Relaxed structures from a DFT study of the gas-phase abstraction Pt(MeCp)(CH3)3 + F → Pt(cyclo[C(CH2)CHCHCHCH])(CH3)3 + HF

They can include metastable forms and fragments. Learned potentials proposed many of the starting structures.

The reactants' complex (9 C, 1 F, 16 H and 1 Pt atoms, doublet), relaxed in ωB97X-D3(BJ):
27
pbc="F F F"
Pt 0.78 -0.199 -0.411
C 0.704 -1.223 -2.174
H 0.829 -2.305 -1.981
H -0.261 -1.084 -2.692
H 1.499 -0.916 -2.871
C 2.784 -0.109 -0.571
H 3.154 -1.058 -0.142
H 3.13 0.726 0.054
H 3.152 -0.012 -1.602
C 0.679 1.489 -1.493
H 0.627 2.29 -0.742
H -0.225 1.46 -2.116
H 1.565 1.61 -2.129
C -1.789 1.646 2.14
H -2.149 1.586 3.178
H -2.482 2.26 1.545
H -0.801 2.14 2.145
C -1.593 0.301 1.547
C -1.26 -0.903 2.244
H -1.112 -0.972 3.322
C -1.08 -1.909 1.324
H -0.801 -2.944 1.53
C -1.317 -1.357 -0.021
H -1.441 -1.954 -0.923
C -1.607 -0.003 0.12
H -1.992 0.662 -0.652
F 1.01 0.778 1.369
